Task: estimate the DFT (r2SCAN) result for an O atom (bonded to 3 In and 1 Zn; 2.62 Å from the defect) at an O vacancy holding two H (charge 0; as two H on metals; the missing O was bonded to 3 In and 1 Ga; nearest metals Ga at 1.7 Å, In at 2.1 Å, In at 2.3 Å, In at 2.6 Å and Zn at 3.4 Å) in glassy InGaZnO4 (remark: not checked against measurements; a learned potential made the glass; with the core hole its sign may differ).
Answer: initial-state O 1s binding energy relative to the average for oxygen in the defect-free film 0.41 eV and initial-state O 1s core-level binding energy shift relative to the same atom in the defect-free structure 0.28 eV